Simulation summary

Q: What does r2SCAN molecular dynamics give for the recoil ejection of Ir from the surface of bare (100) face of Ir (Ir PKA (outermost, 8 Ir–Ir bonds to the surface), E_PKA = 9.032 eV at 0° to the outward normal, 1.18 nm² cell, 0 K, 1 trajectory)?
A: The rise of the Ir (at 17.32 fs) is 0.51 Å, the rise of the Ir (at 37.23 fs) is 1.04 Å, the rise of the Ir (at 59.12 fs) is 1.58 Å, the rise of the Ir (at 79.94 fs) is 2.02 Å, the rise of the Ir (at 109.92 fs) is 2.55 Å and the rise of the Ir (at 145.58 fs) is 3.05 Å.